First-principles data

With r2SCAN, we obtain for Cd2GeSiP4 (I-4, No. 82) a volume of 21.8 A^3/atom.
With PET-OMat-S+D3(BJ) (machine-learned potential), we obtain for BaSrAg2S2Se (Cm, No. 8) (1 GPa) a volume of 25.8 A^3/atom.
Calculations on CuGaGe2O6 (R3) (on the lattice of CuGaSn2O6) with r2SCAN yield a min. optical phonon freq. at Γ (imag. as negative) of 86.15 1/cm.
Calculations on PtPdNi2Si2 (P3m1, No. 156) with SCAN yield an enthalpy of formation of -0.54 eV/atom.
With MACE-MPA-0 (machine-learned potential), we obtain for Ga6N2P2SbAs (P1, No. 1) a volume of 19.0 A^3/atom.
With PBEsol, we obtain for PbCrF6 (R-3m) a min. optical phonon freq. at Γ (imag. as negative) of -41.92 1/cm.
Calculations on Zr2BiSb (R3m, No. 160) with PBEsol yield an electronic density of states near the Fermi level (within about 0.2 eV) of 0.300 states/eV per atom and a mean magnitude of the group velocity on the Fermi surface of 3.022 10⁵ m/s.
Calculations on LiNaZnS2 (C2/c, No. 15) with PBEsol yield a volume of 21.5 A^3/atom.